Simulation summary

## gas-phase dissociative electron attachment e⁻ + SiMe(SiH3) → Si(SiH3) + CH3⁻
PBE0-D3(BJ)//ωB97X-D3(BJ) results
remark: not checked against measurements
thermochemical threshold energy at 0 K: 3.05 eV

## TaCl3⁻ formation by electron attachment to gas-phase TaCl3I with loss of a neutral iodine atom
B2GP-PLYP-D3(BJ)//ωB97X-D3(BJ) results
remark: not checked against measurements; a ground state's spin is unsure
thermochemical threshold energy at 0 K: 1.85 eV

## the gas-phase ion-pair formation e⁻ + CClBr → CBr⁺ + Cl⁻ + e⁻
B2GP-PLYP-D3(BJ)//ωB97X-D3(BJ) results
remark: not checked against measurements
thermochemical threshold energy at 0 K: 8.50 eV

## the gas-phase ion-pair formation e⁻ + CF2=CH → CF2C⁺ + H⁻ + e⁻, parent molecule: 2,2-difluorovinyl radical
r2SCAN-D4//ωB97X-D3(BJ) results
remark: not checked against measurements
thermochemical threshold energy at 0 K: 14.62 eV

## O⁻ production by DEA to gas-phase MoO2(OH)2 with MoO(OH)2 as the neutral fragment
PBE0-D3(BJ)//ωB97X-D3(BJ) results
remark: not checked against measurements; a ground state's spin is unsure
thermochemical threshold energy at 0 K: 5.00 eV

## dissociative electron ionisation of an isolated SiH2F molecule giving neutral SiHF, H⁺ and 2 outgoing electrons
ωB97M-V//ωB97X-D3(BJ) results
remark: not checked against measurements
thermochemical threshold energy at 0 K: 15.77 eV

## gas-phase reaction e + BaCl → Ba⁺ + Cl + 2e
CCSD(T)//ωB97X-D3(BJ) results
remark: not checked against measurements
thermochemical threshold energy at 0 K: 9.72 eV

## the gas-phase dissociative electron attachment e⁻ + SnClBr2 → SnClBr + Br⁻
r2SCAN-D4//ωB97X-D3(BJ) results
remark: not checked against measurements
thermochemical threshold energy at 0 K: -1.74 eV

## CClI2⁺ + Br + 2e⁻ channel in electron ionization of gaseous CClBrI2
r2SCAN-D4//ωB97X-D3(BJ) results
thermochemical threshold energy at 0 K: 9.61 eV

## gas-phase dissociative electron attachment e⁻ + Al(CH2Ph)Cl2 → AlCl2 + CH2Ph⁻
PBE0-D3(BJ)//ωB97X-D3(BJ) results
remark: not checked against measurements
thermochemical threshold energy at 0 K: 2.05 eV

## the gas-phase ion-pair formation e⁻ + NMe2Pr → (CH3)2NCH2CH2⁺ (rearranged) + CH3⁻ + e⁻, parent molecule: N,N-dimethylpropylamine
ωB97M-V//ωB97X-D3(BJ) results
remark: not checked against measurements
thermochemical threshold energy at 0 K: 8.39 eV

## gas-phase dissociative electron attachment e⁻ + Co(EtCp)2 → Co(EtCp)⁻ + EtCp
ωB97M-V//ωB97X-D3(BJ) results
remark: not checked against measurements
thermochemical threshold energy at 0 K: 2.99 eV

## gas-phase dissociative ionization e⁻ + InMe2(OPh) → InMe(OPh)⁺ + CH3 + 2 e⁻
B2GP-PLYP-D3(BJ)//ωB97X-D3(BJ) results
remark: not checked against measurements
thermochemical threshold energy at 0 K: 9.26 eV

## gas-phase ion-pair formation e⁻ + Ir(NMe2) → Ir⁻ + NMe2⁺ + e⁻
PBE0-D3(BJ)//ωB97X-D3(BJ) results
remark: not checked against measurements; a ground state's spin is unsure; the ion is taken intact, though it has a lower isomer
thermochemical threshold energy at 0 K: 10.00 eV

## formation of the H2O⁺/LaCl3⁻ ion pair in electron collisions with free LaCl3(OH2) molecules
ωB97M-V//ωB97X-D3(BJ) results
remark: not checked against measurements
thermochemical threshold energy at 0 K: 12.13 eV

## the gas-phase dissociative ionization e⁻ + InFI → InF⁺ + I + 2 e⁻
ωB97M-V//ωB97X-D3(BJ) results
remark: not checked against measurements
thermochemical threshold energy at 0 K: 10.66 eV